Computed values

According to r2SCAN ΔSCF on r2SCAN+rVV10 geometries, a surface Ga atom (bonded to 3 O, and to F of the adsorbate; 0.1 Å above the adsorbate-free surface's top heavy atom) beside reacted WF6 (split into F5W (on Ga and O) and F (on Ga)) on beta-Ga₂O₃ (010) (clean surface) (at a coverage of 0.73/nm²) (remark: its lab check passed, but had no case like this; the surface is metastable, as it has a lower form; other products may be lower) has a Ga 2p3/2 core-level shift with respect to the substrate line of -0.62 eV, a Ga 2p3/2 initial-state shift vs. the substrate line of -0.94 eV and a final-state relaxation term in BE(Ga 2p3/2) − BE(substrate Ga 2p3/2) of 0.32 eV.

At the r2SCAN ΔSCF on r2SCAN+rVV10 geometries level, a Ga atom (bonded to 3 C, and to O of the surface) of intact adsorbed GaMe3 on β-Si₃N₄(0001) surface with 6.0 OH and 6.0 NH groups per nm² (at a coverage of 0.67/nm²) (remark: not checked against measurements; the surface is metastable, as it has a lower form) shows a ΔBE(Ga 2p3/2) relative to Ga bonded to 3 C in GaMe3(g) of -1.17 eV, an initial-state part of the Ga 2p3/2 shift relative to Ga bonded to 3 C in gaseous GaMe3 of -0.19 eV and a ΔBE_FS of Ga 2p3/2 relative to Ga bonded to 3 C in gaseous TMGa of -0.98 eV.

According to r2SCAN ΔSCF on r2SCAN+rVV10 geometries, a Ga atom (in C2H5Ga; bonded to C, and to 3 O of the surface) of the adsorbed product of the step O-H* + O-GaEt2* → (O)2GaEt* + C2H6 (earlier: GaEt3 binds at O-H and loses Et as C2H6) on amorphous InGaZnO₄ with 6.9 OH groups/nm² (at a coverage of 0.86/nm²) (remark: its lab check passed, but had no case like this; one small patch, and a learned potential made the glass; the surface is metastable, as it has a lower form; the product may have lower forms) has a Ga 2p3/2 core-level shift with respect to the substrate line of 0.38 eV, a Ga 2p3/2 initial-state shift vs. the substrate line of 0.25 eV and a final-state relaxation term in BE(Ga 2p3/2) − BE(substrate Ga 2p3/2) of 0.13 eV.